Formula; Symmetry; Case; Method; Remark; Result
C; Fd-3m; Cr on C's site, neutral, 2 unpaired electrons, 1e20 defects/cm³; PBEsol (partly with r²SCAN force constants) + T-matrix and Boltzmann transport; "the same calculation in r2SCAN missed its lab check; leaves out scattering by the defect's spin or reorientation; from a small supercell, whose images affect the defect strongly"; "κ_lat(200 K) 949 W m⁻¹ K⁻¹; κ_lat(400 K) 493 W m⁻¹ K⁻¹; κ_lat(600 K) 420 W m⁻¹ K⁻¹"
Rh_5 supported on hydroxylated α-Al2O3 (0001) with 15.3 bridging OH/nm²; -; lowest-energy structure found, unreacted with the surface; rev-vdW-DF2; the same calculation in r2SCAN+rVV10 missed its lab check; "energy gain per atom on clustering of isolated adatoms (positive if clustering is favourable) 2.13 eV; energy to remove one atom from the cluster as an isolated adatom 3.27 eV; energy per atom above the bulk-metal reference 2.61 eV; cohesive energy per atom of the adsorbed cluster, including its bonding to the surface, vs. free atoms (positive = bound) 3.50 eV; E_3 + E_2 − EN (adsorbed clusters, N the total number of atoms) 4.09 eV"
gaseous SF4Br; -; name: bromotetrafluorosulfur; ωB97M-V//ωB97X-D3(BJ); a species has a lower, rearranged form; "F 2p weight in the hole orbital created by vertical ionization 50 %; S 3p weight in the hole orbital created by vertical ionization 24 %; S 3s weight in the hole orbital created by vertical ionization 21 %; portion of the vertically ionised orbital falling outside the shells occupied in the free atoms 4 %; RMS radius of the orbital vacated by vertical ionization 1.5 Å"
α-cristobalite SiO2(101) with a single-silanol density of 4.9 nm⁻²; -; "band of the skeletal bend at Mo bonded to five C and O (mixed with the skeletal bend at C bonded to Mo and O; one mode per cell) at the reacting site after the step Mo(CO)6 → Mo(CO)5* + CO, supercell cross-section 1.6 nm²"; r²SCAN+rVV10; "such values missed their lab check in r2SCAN+rVV10; the product may have lower forms"; "harmonic vibrational frequency 645 1/cm; harmonic frequency of the deuterated isotopologue (D replacing H) 643 1/cm"
an isolated pair of neutral Os and Pb atoms; -; lowest electronic state found, spin-unrestricted; scalar-relativistic LDA; unlike r2SCAN's; "excess of α over β electrons at an interatomic distance of 0.45 Å 0.00; excess of α over β electrons at an interatomic distance of 0.5 Å 0.00; excess of α over β electrons at an interatomic distance of 1.6 Å 0.00"
gas-phase dissociative electron attachment e⁻ + BH(OMe)2 → BH(OMe)⁻ + OCH3; -; -; ωB97M-V//ωB97X-D3(BJ); not checked against measurements; thermodynamic threshold (T = 0 K) 5.67 eV
aqueous cleavage of the Si-O bond of Si(CH3)3-OSiH3 (a cluster model of a low-k organosilicate) by water (helped by acetic acid); -; adduct-free direct pathway, 1 M etchant, 3 added explicit waters; ωB97M-V/SMD//B3LYP-D4; this method missed its lab check; "gas-phase electronic energy term in the Gibbs free energy barrier ΔG‡ at 25 °C 96.6 kJ/mol; continuum solvation contribution to ΔG‡ at 25 °C -43.2 kJ/mol; ZPE contribution to ΔG‡ at 25 °C -1.6 kJ/mol; thermal enthalpy term ΔH‡_therm of the Gibbs energy of activation at 25 °C 3.4 kJ/mol; entropic barrier −TΔS‡ at 25 °C 46.0 kJ/mol"
GaP; -; substitutional C on the Ga site (C_Ga), 1E20 defects/cm3 of charge -1, C relaxes away from the ideal site, phonon scattering by carriers not included; PBEsol (partly with r²SCAN force constants) + T-matrix and Boltzmann transport; "the same calculation in r2SCAN missed its lab check on dopants that give free carriers; the defect's scattering is probably a little low; from a small supercell, whose images affect the defect strongly"; "300 K lattice thermal conductivity with phonon MFPs boundary-limited to 20 nm 5.74 W m⁻¹ K⁻¹; 300 K lattice thermal conductivity with phonon MFPs boundary-limited to 100 nm 11.2 W m⁻¹ K⁻¹; 300 K lattice thermal conductivity with phonon MFPs boundary-limited to 1000 nm 20.8 W m⁻¹ K⁻¹"